Calculated properties

According to SevenNet-l3i5 (machine-learned potential), CsK2AsO4 (I-42m, tetragonal) has a compression modulus of 31 GPa.

According to B3LYP, neutral Cu at an interstitial site (Cu_i) in BaInVF6 (P3m1, trigonal) (27-atom supercell) has a calculated HOMO-LUMO gap of 0.471 eV, a net spin magnetic moment per cell of 7 μ_B and a largest local spin magnetic moment μ_spin of 1.910 μ_B.

At the r2SCAN+D3(BJ) level, Sb at the Se position (Sb_Se) (next to 3 W) in TaW3S4Se4 (Pmm2, orthorhombic) (1 out of 8) shows a substitution energy E_sub of 2.32 eV.

According to DFT (PBEsol), a (11-20) slab of FrYO2 (P63/mmc, hexagonal) (slab thickness = 3.5 Å) has a calculated direct band gap of 2.454 eV.

According to MS0, Cd3Zn2SeTe4 (Imm2) (remark: doubtful: it includes the strain energy of another functional's geometry) has a heat of formation of -0.47 eV per atom.

According to r2SCAN meta-GGA, BaNi2P3 (P21/c, monoclinic) has a near-Fermi-level density of states (DOS, window half-width ≈ 0.4 eV) of 0.257 states/eV per atom.

At the HSE12 level, In at the Mn position (In_Mn) in a sheet of HMnCl3 (1 out of 6) (remark: not the ground state) shows a calculated widest band gap in the vicinity of the Fermi level of 2.182 eV, a calculated HOMO-LUMO gap of 1.554 eV, a net spin magnetic moment per cell of 26 μ_B and a largest local spin magnetic moment μ_spin of 4.603 μ_B.

At the evGW0@PBEsol level, OsGe (P213, cubic) shows a threshold energy for strong absorption (10 per micrometer) of 1.206 eV, a 589 nm reflectivity of 48.96 %, a refractive index at 589 nm of 4.906, a k (589 nm) of 1.889, a refractive index at 193 nm of 3.254 and a k (193 nm) of 2.676.

At the mBEEF level, the (11-20) surface of MgCd3STe3 (P3m1) (6.7 Å film) shows an ionization potential (IP) of 5.87 eV.

According to PET-OMat-S (machine-learned potential), Pd at the Ag position (Pd_Ag) (site 1 of 5) in Au3Ag12Cu (P4/mmm, tetragonal) (1 out of 24) has a substitution energy E_sub of -0.37 eV.

At the r2SCAN meta-GGA level, the (010) surface of Pb6S5Te (C2/m) (12.8 Å film) shows a surface energy per unit area of 0.32 J/m².

At the DFT (PBEsol) level, the (001) surface of Y5AuTe4 (I4/m) (12.1 Å film) shows a work function of 3.27 eV.

At the HSE06 hybrid DFT level, Zr2Nb3MoN6 (Amm2) shows a near-Fermi-level density of states (DOS, window half-width ≈ 0.4 eV) of 0.259 states/eV per atom.

According to r2SCAN+SOC, a neutral Cu antisite on the As site (Cu_As) in RbNaCuAs (P21/m, monoclinic) (32-atom supercell, elemental reference states) (remark: doubtful: it includes the strain energy of another functional's geometry) has a defect formation enthalpy ΔH_f of 3.86 eV.

According to HSE06 hybrid DFT, a (100) slab of Hf2CuGe (P21/m, monoclinic) (slab thickness = 9.9 Å) has a work function of 3.42 eV.

At the HSE06 hybrid DFT level, Mg2AgO6I (R3, rhombohedral) shows a calculated HOMO-LUMO gap of 2.416 eV.